DFT results

We ran HSE06@PBE on CaZn3Se4 (Amm2) and found that its calculated minimum vertical band gap is 2.169 eV.
When NbVO5 (Cm) (at a pressure of 4 GPa) is calculated with PBEsol, the average electron effective mass is 1.10 m₀.
We ran PBEsol on C40 HfSn2 (+1.2% isotropic strain within the (0001) plane) and found that its V/N is 22.2 Å^3/atom.
We ran GW (G0W0 from PBE) on HfZrNi2Sn2 (R3m) (-1% uniaxial strain along [0001]) and found that its calculated bandgap energy is 0.81 eV.
We ran PBE+D3(BJ) on HfSnS2Se2 (Pm) (+2.4% isotropic strain within the (100) plane) and found that its a-axis length is 5.786 angstrom, its length of lattice vector b is 3.757 angstrom, its c is 6.700 angstrom, its theoretical density is 5.923 g/cm^3, its mean NN distance is 2.600 angstrom and its shortest S nearest-neighbour distance is 2.522 angstrom.
When Fe2PtNi (Pmmm) is calculated with EAM (force field), the K_0 is 167 GPa.
When Li3In (Fm-3m) is calculated with PBE+D3, the K_0 is 25 GPa.
When Cd2SnGeAs4 (P1) is calculated with LAK (remark: doubtful: it includes the strain energy of another functional's geometry), the energy difference ΔE with respect to the I-4 ordered configuration is 61.55 meV/atom.